Calculated properties

Si–H cleavage of SiH(OH)2-H by F⁻ (in water), associative alternative to the lowest reaction path identified, at 1 M etchant with 3 more explicit waters by ωB97M-V/SMD//B3LYP-D4 (remark: this method missed its lab check) -> Gibbs free energy barrier at 25 °C (largest rise from the reactants or any preceding minimum) 81.4 kJ mol⁻¹
aqueous Si-N bond-breaking etch reaction between two HF molecules and the Si(NH2)F2-NHSiH3 cluster model of SiN_x, with 3 extra waters treated explicitly, 1 mol L⁻¹ preassembled etchant, via an associative path other than the lowest path identified by ωB97M-V/SMD//B3LYP-D4 (remark: this method missed its lab check; rough, as a constrained structure stands in for a saddle; ωB97M-V's Si-N barriers are far below those from measured etch rates) -> Gibbs free energy barrier at 25 °C (largest rise from the reactants or any preceding minimum) 57.9 kJ mol⁻¹
aqueous-phase reaction of H3PO4, aided by H3O⁺, with the silicon nitride model compound Si(NH2)F2-NHSiH3 to break the Si–N bond, with 3 extra water molecules treated explicitly, 1 mol L⁻¹ preassembled etchant, via an associative pathway by LC-ωPBE-D3(BJ)/SMD//B3LYP-D4 (remark: this method missed its lab check; probably overstates the barrier, as another protonated group would leave first; ωB97M-V's Si-N barriers are far below those from measured etch rates) -> Gibbs free energy barrier at 25 °C (largest rise from the reactants or any preceding minimum) 58.6 kJ mol⁻¹, base-10 logarithm of the per-bond Eyring rate in s⁻¹ at 25 °C and a pre-associated etchant concentration of 1 mol L⁻¹ 2.5
Si-C bond of Si(OH)3-CH2F cleaved by water in aqueous solution (a cluster model of an as-made or plasma-treated low-k film), associative reaction in pure water with 3 more waters included explicitly by ωB97M-V/SMD//B3LYP-D4 (remark: this method missed its lab check) -> Gibbs free energy barrier at 25 °C (largest rise from the reactants or any preceding minimum) 177.4 kJ mol⁻¹, log10 k (Eyring, per bond, k in s⁻¹, 25 °C, pure water) -18.3
the aqueous cleavage of the Mo-N bond of MoO2(OH)-NHMoO2OH (a cluster model of the oxidised surface of a nitride of Mo) by H3PO4, 3 further explicit waters, etchant at 1 mol/L, a path on which the metal first binds the new group by ωB97M-V/SMD//B3LYP-D4 (remark: this method missed its lab check; rough, as its top isn't a saddle; the metal has fewer neighbors than in many solids, so may react far more easily than its film; the metal may hold too few waters; ωB97M-V's barriers on metals are below measured ones; forms with a further bridge, which can be much lower, were left out) -> Gibbs free energy barrier at 25 °C (largest rise from the reactants or any preceding minimum) 21.0 kJ mol⁻¹, log10(k_Eyring/s⁻¹) per bond at 25 °C with 1 mol/L etchant 9.1
the aqueous cleavage of the Si-O bond of Si(OH)3-OH by water (helped by acetic acid), 3 further explicit waters, etchant at 1 mol/L, associative path by ωB97M-V/SMD//B3LYP-D4 (remark: this method missed its lab check) -> Gibbs free energy barrier at 25 °C (largest rise from the reactants or any preceding minimum) 72.9 kJ mol⁻¹, log10(k_Eyring/s⁻¹) per bond at 25 °C with 1 mol/L etchant 0.0, dilute-limit log k at 25 °C (k = second-order Eyring rate constant per bond in M⁻¹ s⁻¹) 0.0
aqueous cleavage of the Ti-N bond of Ti(OOH)(OH)2-NHTi(OH)3 (a cluster model of titanium nitride in peroxide) by water, hydrolytic cleavage in neat water with 3 additional explicit waters by PBE0-D3(BJ)/SMD//B3LYP-D4 (remark: this method missed its lab check; the metal has fewer neighbors than in many solids, so may react far more easily than its film; the metal may hold too few waters; ωB97M-V's barriers on metals are below measured ones; forms with a further bridge, which can be much lower, were left out) -> Gibbs free energy barrier at 25 °C (largest rise from the reactants or any preceding minimum) 16.4 kJ mol⁻¹, log10 k (Eyring, per bond, k in s⁻¹, 25 °C, pure water) 9.9
the aqueous cleavage of the Al-N bond of Al(OH)2(H2O)-NHAl(OH)2(H2O) (a cluster model of AlN) by HCl, 3 further explicit waters, etchant at 1 mol/L, its parts already together, direct path with no adduct by LC-ωPBE-D3(BJ)/SMD//B3LYP-D4 (remark: this method missed its lab check; the metal has fewer neighbors than in many solids, so may react far more easily than its film; the metal may hold too few waters; ωB97M-V's barriers on metals are below measured ones; forms with a further bridge, which can be much lower, were left out) -> Gibbs free energy barrier at 25 °C (largest rise from the reactants or any preceding minimum) 61.8 kJ mol⁻¹, base-10 logarithm of the per-bond Eyring rate in s⁻¹ at 25 °C and a pre-associated etchant concentration of 1 mol L⁻¹ 2.0
aqueous Ge-Si scission with HF2⁻ as the etching species (Ge(SiH3)(OH)F-SiH3 cluster for SiGe), associative alternative to the lowest reaction path identified, at 1 M etchant with 3 more explicit waters by ωB97M-V/C-PCM//B3LYP-D4 (remark: this method missed its lab check; rough, as a constrained structure stands in for a saddle; ωB97M-V's barriers for Ge and SiGe are far above those from measured etch rates) -> Gibbs free energy barrier at 25 °C (largest rise from the reactants or any preceding minimum) 139.8 kJ mol⁻¹
aqueous cleavage of the Si-O bond of Si(OH)3-OH by water (helped by H2PO4⁻), microsolvated by 3 extra waters, 1 mol/L etchant, associative route by LC-ωPBE-D3(BJ)/SMD//B3LYP-D4 (remark: this method missed its lab check) -> Gibbs free energy barrier at 25 °C (largest rise from the reactants or any preceding minimum) 57.9 kJ mol⁻¹, log10(k_Eyring/s⁻¹) per bond at 25 °C with 1 mol/L etchant 2.7
aqueous Nb-O scission with OH⁻ as the etching species (NbO(OH)2-ONbO(OH)2 cluster for Nb2O5), reactants plus 3 explicit H2O, etchant conc. 1 M, hydrolysis route by ωB97M-V/SMD//B3LYP-D4 (remark: this method missed its lab check; rough, as its top isn't a saddle; the metal has fewer neighbors than in many solids, so may react far more easily than its film; the metal may hold too few waters; ωB97M-V's barriers on metals are below measured ones; forms with a further bridge, which can be much lower, were left out) -> Gibbs free energy barrier at 25 °C (largest rise from the reactants or any preceding minimum) 24.9 kJ mol⁻¹, log10(k_Eyring/s⁻¹) per bond at 25 °C with 1 mol/L etchant 8.4
the aqueous cleavage of the Si-Si bond of SiHF-Si on an edge of a ten-atom cage cut from silicon and capped with H, as on a (100) face (a cluster model of silicon) by F⁻ with NH4⁺, 3 further explicit waters, etchant at 1 mol/L, its parts already together, associative path by LC-ωPBE-D3(BJ)/SMD//B3LYP-D4 (remark: this method missed its lab check; B3LYP-D4 and ωB97M-V disagree, so the saddle may be misplaced) -> Gibbs free energy barrier at 25 °C (largest rise from the reactants or any preceding minimum) 79.5 kJ mol⁻¹, base-10 logarithm of the per-bond Eyring rate in s⁻¹ at 25 °C and a pre-associated etchant concentration of 1 mol L⁻¹ -1.1
NH3-promoted aqueous-phase hydrolysis of the Si-O linkage in the Si(OSiH3)3-OH cluster representing SiO2, microsolvated by 3 extra waters, 1 mol/L etchant, associative route by ωB97M-V/SMD//B3LYP-D4 (remark: this method missed its lab check) -> Gibbs free energy barrier at 25 °C (largest rise from the reactants or any preceding minimum) 58.3 kJ mol⁻¹, log10(k_Eyring/s⁻¹) per bond at 25 °C with 1 mol/L etchant 2.6, dilute-limit log k at 25 °C (k = second-order Eyring rate constant per bond in M⁻¹ s⁻¹) 2.6
H2O2 oxidation of the Ge–Ge linkage of GeH2(GeH3)-GeH3 (a molecular model of germanium) in water, oxidation in a single elementary step, 1 molar etchant, 6 more waters included explicitly by ωB97M-V/SMD//B3LYP-D4 (remark: this method missed its lab check; ωB97M-V's barriers for Ge and SiGe are far above those from measured etch rates) -> Gibbs free energy barrier at 25 °C (largest rise from the reactants or any preceding minimum) 177.7 kJ mol⁻¹, log10(k_Eyring/s⁻¹) per bond at 25 °C with 1 mol/L etchant -18.3, dilute-limit log k at 25 °C (k = second-order Eyring rate constant per bond in M⁻¹ s⁻¹) -18.3
the aqueous cleavage of the Si-O bond of SiF3-OSi(OH)3 (a cluster model of SiO2) by OH⁻, 6 further explicit waters, etchant at 1 mol/L, associative path by r2SCAN-D4/SMD//B3LYP-D4 (remark: this method missed its lab check) -> Gibbs free energy barrier at 25 °C (largest rise from the reactants or any preceding minimum) 49.2 kJ mol⁻¹, log10(k_Eyring/s⁻¹) per bond at 25 °C with 1 mol/L etchant 4.2
aqueous oxidation of the Si-Si bond of SiH(OSiH3)(SiH3)-SiH3 (a cluster model of silicon's native oxide) by ClO⁻, 3 further explicit waters, etchant at 1 mol/L, a second alternative to the lowest path found, multistep oxidation by ωB97M-V/C-PCM//B3LYP-D4 (remark: this method missed its lab check; only the oxidant's O transfer was searched, and its Cl transfer may be much faster) -> Gibbs free energy barrier at 25 °C (largest rise from the reactants or any preceding minimum) 43.5 kJ mol⁻¹
the aqueous cleavage of the Hf-O bond of HfF3-OSi(OH)3 (a cluster model of a silicate of Hf) by HF, 3 further explicit waters, etchant at 1 mol/L, an alternative to the lowest path found, a path on which the metal first binds the new group by r2SCAN-D4/SMD//B3LYP-D4 (remark: this method missed its lab check; the metal has fewer neighbors than in many solids, so may react far more easily than its film; the metal may hold too few waters; ωB97M-V's barriers on metals are below measured ones; forms with a further bridge, which can be much lower, were left out) -> Gibbs free energy barrier at 25 °C (largest rise from the reactants or any preceding minimum) 42.3 kJ mol⁻¹
aqueous-phase hydrolysis of the W-O linkage by H3O⁺ in the WO2(OH)-OWO2OH cluster representing WO3, 1 extra explicit H2O, 1 M etchant, hydrolysis by PBE0-D3(BJ)/SMD//B3LYP-D4 (remark: this method missed its lab check; rough, as its top isn't a saddle; the metal has fewer neighbors than in many solids, so may react far more easily than its film; the metal may hold too few waters; with so few waters the barrier may be far off; ωB97M-V's barriers on metals are below measured ones; forms with a further bridge, which can be much lower, were left out) -> Gibbs free energy barrier at 25 °C (largest rise from the reactants or any preceding minimum) 53.9 kJ mol⁻¹, log10(k_Eyring/s⁻¹) per bond at 25 °C with 1 mol/L etchant 3.3
SiF3-NHSiH3 + HF reaction in water (Si–N bond breaking, silicon nitride cluster model), microsolvated by 4 extra waters, 1 mol/L etchant, associative route by DLPNO-CCSD(T)/CBS//B3LYP-D4 plus ωB97M-V/SMD solvation (remark: this method missed its lab check; ωB97M-V's Si-N barriers are far below those from measured etch rates) -> Gibbs free energy barrier at 25 °C (largest rise from the reactants or any preceding minimum) 46.9 kJ mol⁻¹, log10(k_Eyring/s⁻¹) per bond at 25 °C with 1 mol/L etchant 4.6
the aqueous cleavage of the Si-O bond of Si(OH)3-OH by water, 4 further explicit waters, in pure water, an alternative to the lowest path found, associative path by ωB97M-V/C-PCM//B3LYP-D4 (remark: this method missed its lab check) -> Gibbs free energy barrier at 25 °C (largest rise from the reactants or any preceding minimum) 99.0 kJ mol⁻¹
the aqueous cleavage of the Si-N bond of Si(OSiH3)3-NHSiH3 (a cluster model of silicon oxynitride) by H2F3⁻, 3 further explicit waters, etchant at 1 mol/L, associative path by r2SCAN-D4/SMD//B3LYP-D4 (remark: this method missed its lab check; ωB97M-V's Si-N barriers are far below those from measured etch rates) -> Gibbs free energy barrier at 25 °C (largest rise from the reactants or any preceding minimum) 43.4 kJ mol⁻¹, log10(k_Eyring/s⁻¹) per bond at 25 °C with 1 mol/L etchant 5.2
the aqueous cleavage of the Si-N bond of SiH(OH)2-NHSiH3 (a cluster model of silicon nitride) by H2PO4⁻, 3 further explicit waters, etchant at 1 mol/L, an alternative to the lowest path found, associative path by ωB97M-V/C-PCM//B3LYP-D4 (remark: this method missed its lab check; rough, as a constrained structure stands in for a saddle; ωB97M-V's Si-N barriers are far below those from measured etch rates) -> Gibbs free energy barrier at 25 °C (largest rise from the reactants or any preceding minimum) 65.8 kJ mol⁻¹
the aqueous cleavage of the Si-O bond of Si(CH3)2(OH)-OSi(OH)3 (a cluster model of a low-k organosilicate) by HF2⁻, 3 further explicit waters, etchant at 1 mol/L, an alternative to the lowest path found, direct path with no adduct by ωB97M-V/SMD//B3LYP-D4 (remark: this method missed its lab check) -> Gibbs free energy barrier at 25 °C (largest rise from the reactants or any preceding minimum) 79.0 kJ mol⁻¹
the aqueous cleavage of the Si-O bond of SiF3-OSi(OH)3 (a cluster model of SiO2) by HF, 1 further explicit water, etchant at 1 mol/L, associative path by r2SCAN-D4/SMD//B3LYP-D4 (remark: this method missed its lab check; rough, as its top isn't a saddle) -> Gibbs free energy barrier at 25 °C (largest rise from the reactants or any preceding minimum) 33.8 kJ mol⁻¹, log10(k_Eyring/s⁻¹) per bond at 25 °C with 1 mol/L etchant 6.9